DFT (r2SCAN) gives trigonal Y6In2HfN9 (P-31m, trigonal) a mass density of 7.14 g cm⁻³, a decomposition energy (negative if stable) of 85 meV/atom, an atomization energy per atom of 5.87 eV per atom and a total DOS at the Fermi energy of 0.13 per eV per atom.
DFT (r2SCAN) predicts that hexagonal WRe2N (P-6m2, hexagonal) has a mass density of 18.84 g cm⁻³, a decomposition energy (negative if stable) of 266 meV/atom, an atomization energy per atom of 6.94 eV per atom and a total DOS at the Fermi energy of 0.55 per eV per atom.